DFT results

According to r²SCAN, hexagonal OsSiZr in P-62m, hexagonal (spin-unpolarized) has a volume of 15.9 Å³/atom.